Calculated properties

Crystal & Case & Method & Remark & Result \\
\hline
Si(001)-(2×1) with all other surface sites capped by H & reaction Si3H8(g) → Si2H5* + SiH3* (dissociative adsorption) at neighbouring atoms of two dimers in one row (bare Si and bare Si), 2.36 nm² surface cell & transition-state theory on r²SCAN+rVV10 & this method missed its lab check on barriers & log10(k/s⁻¹) from the adsorbed state at 800 °C 10.7; log10(k/s⁻¹) from the adsorbed state at 1000 °C 10.9 \\
non-crystalline SiO$_2$ bearing 4.1 surface OH groups per nm² & reaction O-H* + GaMe3 → O-GaMe2* + CH4 (first ligand exchange), 1.45 nm² supercell & transition-state theory on rev-vdW-DF2//r²SCAN+rVV10 & r2SCAN+rVV10 missed its lab check on barriers; one patch of a glass that a learned potential made & log10(k/s⁻¹) from the adsorbed state at 400 °C 11.4 \\